Computed values

crystal & space group & system & functional & calculated VBM–CBM gap [eV] \\
\hline
CuAl6 & No. 139 & (001) biaxial strain, ε = -1.5% & WC & 0.00 \\
SrSnZr2O6 & No. 146 & - & DD-r²SCANH & 4.82 \\
Cs2InSb & No. 11 & uniaxial strain ε = -0.5% along [010] & AM05 & 0.35 \\
NaNCO & No. 63 & - & r²SCAN+rVV10 & 5.04 \\
Sn3Pt2Se10 & No. 164 & - & r²SCAN+D3(BJ) & 0.00 \\
Ni2GeO4 & No. 227 & at a pressure of 5 GPa & AM05 & 0.47 \\
Zn6SSe2Te3 & No. 6 & - & HSE06@PBE & 1.86 \\
ZnNbVO6 & Cm & +2% uniaxial strain along [100], other dimensions held & PBEsol & 2.25 \\
Hf3Pd4Si4 & No. 71 & - & HSE06 & 0.00 \\
C4H6Cl10Si4 & No. 2 & at a pressure of 8 GPa & HSE06+D3(BJ) & 5.90 \\
HfSnTe4 & P-3m1 & at 8 GPa & r²SCAN+rVV10 & 0.00 \\
C10Cl8 & No. 14 & - & HSE06+D3 & 3.08 \\
LaAuPb & No. 186 & - & PBE0 & 0.00 \\
TiPdGe & No. 189 & uniaxial strain ε = +0.8% along [0001] & HSE06 & 0.00 \\
TaW3Se8 & Pmm2 & - & rev-vdW-DF2 & 0.00 \\
NaC & No. 142 & - & LAK & 3.73 \\